{"compound": "tetragonal OsGa2Sn", "space_group": "P4_2/mnm", "method": "PBEsol", "magnetic moment per atom [Bohr magnetons per atom]": 0.00}
{"compound": "tetragonal Cu2HgZrSe4", "space_group": "I-42m", "method": "r2SCAN", "magnetic moment per atom [Bohr magnetons per atom]": 0.00}
{"compound": "orthorhombic K2TeSe2", "space_group": "Immm", "method": "r2SCAN", "magnetic moment per atom [Bohr magnetons per atom]": 0.00}
{"compound": "cubic BaNiH3", "space_group": "Pm-3m", "method": "r2SCAN", "remark": "the magnetic order is undecided", "magnetic moment per atom [Bohr magnetons per atom]": 0.04}